Simulation summary

compound  functional  density of states within about 0.4 eV of the Fermi energy [states/eV per atom]
CuPt-ordered Ga2AsSb  PBEsol  0.043